Calculated properties

tetragonal Cd1 Ti2 (No. 139) was studied in PET-OMat-S (machine-learned potential), where its formation energy equals -0.09 eV per atom.
Within DFT-PBEsol, Sr substituting for La (next to 3 Au and 4 Pt) in La2PtAu (Amm2) (12.5% Sr) is found to have a lattice constant a of 4.674 Å, a lattice constant b of 3.984 Å, a lattice constant c of 10.98 Å, a mean distance from the doped site to its 7 nearest neighbours of 3.202 Å and a change in volume per atom of 0.634 %.
trigonal Co2 Fe1(0001) (No. 164) (6.2 Å thick) was studied in optB88-vdW, where its net magnetic moment equals 1.99 μB per atom.
monoclinic Ge18 Si1 Sn1 (No. 8) was studied in DFT (LDA), where its volume equals 22.7 Å³ per atom.
Within rev-vdW-DF2, a neutral tellurium antisite on the molybdenum site in hexagonal Mo1 Te4 W1 (No. 187) (24-atom cell, chemical potentials of the pure elements) is found to have a formation energy of 3.22 eV.
Within EAM (force field), trigonal Co3 Fe1 Ni3 Pd5 (No. 157) is found to have a bulk modulus of 159 GPa.
Within DFT-PBEsol, a substitutional vanadium impurity at the titanium site (site 1 of 4) in monoclinic C1 N5 Ti6 (No. 10) (dopant: V, 16.7%) is found to have a density of states within about 0.4 eV of the Fermi level of 0.413 states/eV per atom.
Within DFT-PBEsol, a neutral lead vacancy in rhombohedral Cd1 Pb1 S1 Se1 (No. 160) (supercell of 28 atoms) is found to have a calculated widest gap near the Fermi level of 1.251 eV and a calculated gap between filled and empty levels of 0.000 eV.
tetragonal Ca1 H4 Rb2(001) (No. 139) (7.3 Å thick) was studied in DFT-PBEsol, where its surface energy equals 0.14 J/m².
A neutral sulfur vacancy in tetragonal S2 Ti1 (No. 141) (sulfur-rich, 24 atoms/cell) was studied in PET-OMat-S+D3(BJ) (machine-learned potential), where its formation energy equals 2.17 eV.
FeCo2Ni (P4/mmm) was studied in PET-OMat-S (machine-learned potential), where its elastic constant C44 equals 132.1 GPa.
Within DFT-PBE, a neutral Ni vacancy (site 1 of 3) in PtNi3Si4 (Pmc21) (32-atom cell, from the pure elements) is found to have a formation energy of 2.00 eV.